formula, space group, system, method, remark, result
gaseous MoCl3(NCMe)2, -, name: bis(acetonitrile)trichloromolybdenum, G0W0@ωB97X-D3(BJ)//ωB97X-D3(BJ), not checked against measurements, "BE of occupied level 7 (levels counted from the highest, degeneracies grouped) 10.5 eV; BE of occupied level 8 (levels counted from the highest, degeneracies grouped) 10.8 eV; BE of occupied level 9 (levels counted from the highest, degeneracies grouped) 10.9 eV; BE of occupied level 10 (levels counted from the highest, degeneracies grouped) 11.4 eV; BE of occupied level 11 (levels counted from the highest, degeneracies grouped) 11.6 eV; BE of occupied level 12 (levels counted from the highest, degeneracies grouped) 11.8 eV"
"bare, unpassivated (1̄11) surface of the monoclinic polymorph of HfO₂", -, "Ta atom (bonded to 5 Cl, and to O of the surface) of intact adsorbed TaCl5, at a coverage of 0.76/nm²", r2SCAN ΔSCF on r2SCAN+rVV10 geometries, not checked against measurements; less sure for a transition metal in a compound, "Ta 4f7/2 CLS relative to Ta coordinated to 5 Cl in an isolated TaCl₅ molecule -1.76 eV; Ta 4f7/2 CLS in the initial-state approximation, relative to Ta bonded to 5 Cl in an isolated TaCl₅ molecule -0.49 eV; final-state term of ΔBE(Ta 4f7/2) vs. gas-phase TaCl₅ (reference Ta bonded to 5 Cl) -1.27 eV"
"MgZnO₂:W (space group Pmc2₁) with W substituting 12.5% of Mg, [W_Mg] = 2.6×10²¹ cm⁻³", -, "ordered alloy phase, periodic dopants in the neutral charge state, undoped r2SCAN lattice vectors, spin-orbit effects omitted", TASK on r2SCAN geometries, not checked against measurements; the host is distorted throughout the cell, "doping-induced valence-band-edge shift ΔE_v for the lowest split component (minority spin) -0.495 eV; lowest E_v sublevel spectral weight (minority spin) 10 %; doping-induced shift of the second-lowest level of the split valence band edge (minority spin) -0.370 eV; share of the valence-band-edge spectral weight in its second-lowest split component (minority spin) 12 %; minority-spin ΔE of the third-lowest split VBM level relative to the undoped VBM 0.034 eV; share of the valence band edge spectral weight carried by its third-lowest sublevel, minority spin 45 %"
β-Ga2O3, C2/m, "Fe on Ga's site next to Zn on Ga's site, charge +1, spin 3/2, on the Ga site with 4 O at a mean 1.84 Å and the Ga site with 6 O at a mean 2.00 Å, about C1 symmetry, nucleus: O with 1 Fe at 1.81 Å and 2 Ga at 1.93 to 2.07 Å, 1.81 Å from the atom with the most spin", HSE06 hybrid DFT, the ground state is unsure, ¹⁷O HFC principal value A_ii (lowest in magnitude) 8.26 MHz; ¹⁷O HFC principal value A_ii (second largest in magnitude) -8.95 MHz; oxygen-17 hyperfine interaction tensor eigenvalue farthest from zero -21.2 MHz; core spin-polarisation contribution to A_iso(¹⁷O) 2.28 MHz
a bilayer of H-WSTe (Te-W-S from the bottom) on H-WSTe (S-W-Te from the bottom) in AbA AcA stacking, -, "sites lettered from the bottom, anions in capitals", DFT-LDA, not checked against measurements, total energy relative to the AbA BaB configuration 89.00 meV per unit cell; interlayer distance between facing atomic planes 4.151 Å
bilayer of GaSe-type GaInS2 (S-Ga-In-S from the bottom) on ZrS2 sliding from AbC AbbA to AbC BccB stacking, -, "stacking written from the bottom layer up, anion sites capitalized, lattice mismatch fully accommodated by strain", rev-vdW-DF2, not checked against measurements; this method probably binds layers somewhat too strongly, interlayer binding energy (in AbC AbbA stacking) 17.57 meV/Å²; interlayer sliding barrier for sliding away from AbC AbbA stacking 24.83 meV per unit cell; energy barrier per interface area for sliding out of AbC AbbA stacking 2.099 meV Å⁻²; sliding barrier out of AbC BccB stacking 6.78 meV per unit cell
oxidation of the Si–H bond in the silicon cluster model Si(SiH₃)₃–H by HO₂⁻ in aqueous solution, -, multistep oxidation in 1 M etchant with 4 extra explicit solvent waters, r2SCAN-D4/SMD//B3LYP-D4, this method missed its lab check, ΔG‡ at 25 °C (maximum rise in G from the reactants or any prior minimum) 51.6 kJ mol⁻¹; log10 of the per-bond transition state theory rate in s⁻¹ at 25 °C in 1 M etchant 3.8
the reaction SiIN(CH3)2* → SiN(CH3)2* + I* on Mo/Si-terminated tetragonal MoSi2(110), -, -, RPBE//rev-vdW-DF2, not checked against measurements; an adsorbate has partly split, energy of reaction with all species adsorbed separately -0.16 eV
zincblende gallium(III) arsenide, "F4̄3m, No. 216", "complex formed by a Be-for-Ga substitution and an As monovacancy, charge +1, spin 1/2, about Cs symmetry, nucleus: As with 4 Ga at 2.45 to 2.47 Å, 2.46 Å from the atom with the most spin, mean of 2 alike", DD-PBE0 on HSE06 geometries, this charge is never the stable one, ⁷⁵As nuclear quadrupole coupling constant 29.2 MHz; atomic spin population (Voronoi partitioning) 0.039 electrons
α-cristobalite SiO2(101) with 4.9 single silanols per nm², -, "reaction O-SbCl2* + H2S → O-SbCl(SH)* + HCl (co-reactant's ligand exchange; following O-H* + SbCl3 → O-SbCl2* + HCl; the grafted Sb is bonded to one O of the surface), 1.63 nm² cell", RPBE//r2SCAN+rVV10, not checked against measurements, "adsorption energy before reaction (negative if bound) -0.08 eV; reaction energy from separated reactants to separated products 0.35 eV; reaction energy at the most stable site found, from separated reactants to separated products 0.19 eV; E(adsorbed products) − E(separated reactants), before desorption 0.32 eV; energy required to desorb the gaseous product 0.02 eV"
interstitial H near the interface of GeO2 on Ge(001), -, "0.3 Å into the amorphous GeO2 from interface 2, bonded to 1 O at charge +1, bonded to 1 O at charge -1", HSE06 hybrid DFT, "one site in one model; the H stays a proton, with its electrons on the stack's own atoms", "net spin moment of the cell at charge 0 1 μ_B; H–O bond length, the shortest bond of the H atom, in charge state 0 0.977 Å; IAO charge of the H atom, charge state 0 0.39 e; largest atomic Hirshfeld spin population, on Ge, charge state 0 0.39 μ_B"
diamond-cubic germanium, -, "complex formed by a substitutional N impurity and a substitutional Sb impurity, global-minimum configuration found for each charge state", r2SCAN meta-GGA, -, lowest principal elastic dipole moment at charge 0 (positive sign: defect expands the lattice) -10.7 eV; second-largest principal component of the elastic dipole tensor for charge state 0 (positive if the defect expands the lattice) -10.7 eV; largest principal value of the elastic dipole tensor in charge state 0 (positive for lattice expansion) 7.9 eV
aqueous [Cr(CH3N5)(OH)2(H2O)3]⁺, -, "octahedral, quartet, ligand bound by 1 ring N, protonated at ring N; ligand, in any protonation state: 5-aminotetrazolate", B3LYP-D4/C-PCM with no outer waters, -, chromium–ring nitrogen bond length 2.058 Å; minimum chromium–oxygen bond length to an OH ligand 1.881 Å; longest Cr–OH bond length 1.895 Å; minimum Cr–O(H2O) bond distance 2.080 Å; greatest chromium–oxygen bond length to an aqua ligand 2.110 Å
a single Sn adatom on bare GaN(10-10), -, -, r2SCAN+rVV10, -, shortest adatom–N bond length at the global-minimum site 2.18 Å; height above the topmost atom of the clean surface at the most stable adsorption site 1.93 Å; net atomic charge from Bader analysis at the most stable site 0.61 e; absolute Hirshfeld spin moment of the adatom at its most stable site 0.00 μ_B
amorphous Ga-Zn-O with Ga:Zn = 5:1, -, "O atom (bonded to 2 Ga and 1 Zn; 2.55 Å from the defect) at interstitial H (charge +1; as a hydroxyl; nearest metals Ga at 2.5 Å, Ga at 2.5 Å, Ga at 2.8 Å, Zn at 3.1 Å and Zn at 3.3 Å)", HSE06 on r2SCAN geometries, such values missed their lab check; a learned potential made the glass, oxygen-17 quadrupolar coupling C_Q 5.69 MHz
AbBcBbA BcCaCcB-stacked bilayer WSi₂N₄ with parallel layer orientation, -, "with +4% biaxial strain applied, stacking notation starts at the bottom, capitals mark anions", r2SCAN+rVV10, not checked against measurements, "interlayer distance between facing atomic planes 2.973 Å; Δφ (electrostatic potential in vacuum, above minus below) 205.0 mV; interlayer shear mode frequency in the rigid-layer approximation 17.7 1/cm; rigid-layer LBM frequency 28.9 1/cm; mean on-site electrostatic potential of the top layer with respect to that of the bottom layer 200.3 mV; net electron gain of the top layer from the bottom layer -4.28 ×10¹² cm⁻²"
"aqueous cleavage of the Si-O bond of Si-OH at a corner of the cage Si4O6, whose other corners bear H (a cluster model of SiO2) by HF", -, "explicit solvation by 3 further H2O, 1 mol dm⁻³ etchant, by an associative mechanism", ωB97M-V/SMD//B3LYP-D4, this method missed its lab check, "reactant-complex free energy at 25 °C, referenced to the free reactants 22.3 kJ mol⁻¹; ΔG(separated reactants → Si-O cleavage TS3) at 25 °C 37.0 kJ mol⁻¹"
"near-interface V_O, monoclinic HfO₂(001) on amorphous SiO₂", -, "depth 1.5 Å into m-HfO₂ measured from interface 1, 3 Hf neighbours", HSE06 hybrid DFT, one site in one model; a lower state of another sort isn't counted; this method missed its lab check, "Hubbard U of the defect level, U_eff, with q = +1 as the middle charge state 0.59 eV"
alpha-stannous oxide, "P4/nmm, No. 129", "complex formed by a K-for-Sn substitution and the H interstitial, charge 0, C1 but nearly Cs symmetry, local vibrational mode: the 2nd highest of 3, a bend or wag of H across its bond to O", r2SCAN meta-GGA, the structure may be metastable in r2SCAN, mode kinetic energy fraction on the defect H 0.99; angle between the c axis and the displacement of the defect H atom 89 °
cubic RuSi (ruthenium monosilicide), "Pm3̄m, No. 221", Be-for-Si substitution, r2SCAN meta-GGA, not checked against measurements; may not be converged with the cell's size, dissolution energy of Be with elemental bulk Be and Si as reference states -0.53 eV
Pt(111) with its surface lattice biaxially expanded by 3%, -, -, DFT (PBEsol), -, work function φ 5.74 eV
"c-SrTiO₃:H (Pm-3m) with H_O on 4.17% of O sites, 2.1×10²¹ cm⁻³", -, "neutral dopants on a regular lattice, r2SCAN cell of the dopant-free crystal, SOC off", HSE06 on r2SCAN geometries, not checked against measurements, free electrons per dopant 1; calculated band gap of the pristine host 3.307 eV
clean AlN(101̄0), -, "surface Al atom (bonded to 3 N, and to N of the adsorbate; level with the adsorbate-free surface's top heavy atom; Al-N 1.80 to 1.89 Å, Al-adsorbate N 2.00 Å; one of 3 alike) beside reacted Ta(NMe2)5 (split into C8H24N4Ta (on Al and N) and C2H6N (on Al)), at a coverage of 0.59/nm²", r2SCAN ΔSCF on r2SCAN+rVV10 geometries, "its lab check passed, but had no case like this; its calibration, in a metal, may not carry over; other products may be lower", BE(Al 2p3/2) relative to E_vac of the surface prior to adsorption (single-line experimental calibration) 77.69 eV
"aqueous conversion of [RuO2(C2H3O2)(OH)(H2O)] (trigonal bipyramidal, triplet, ligand bound by 1 carboxyl O) to [RuO(C2H3O2)(OH)3(H2O)] (octahedral, singlet, ligand bound by 1 carboxyl O)", -, "balanced by liquid water; ligand, in any protonation state: acetate", PBE0-D3(BJ)/SMD//B3LYP-D4 with no outer waters, not checked against measurements, standard Gibbs energy difference (products − reactants) at 25 °C 34.0 kJ mol⁻¹